{"formula": "γ-VH2", "sg": "Fm-3m", "xc": "DFT (PBEsol)", "density of states within about 0.4 eV of the Fermi level [states/eV per atom]": 0.494}
{"formula": "IMo2SSe6Ta2", "sg": "Pm", "case": "close pair", "xc": "r2SCAN meta-GGA", "remark": "doubtful: the average over energy may be far from the value at the Fermi level itself, and can even change the other way", "density of states within about 0.4 eV of the Fermi level [states/eV per atom]": 0.350}
{"formula": "NbSe3TeW", "sg": "P3m1", "case": "neutral V_Te (site 2 of 2), 48-atom cell", "xc": "HSE06 hybrid DFT", "remark": "doubtful: the cells may differ in a second way, such as a distortion that only some of them made, so their differences needn't come from the stated change", "density of states within about 0.4 eV of the Fermi level [states/eV per atom]": 0.335}
{"formula": "La2Zn7Ga", "sg": "P-4m2", "xc": "optPBE-vdW", "density of states within about 0.4 eV of the Fermi level [states/eV per atom]": 0.602}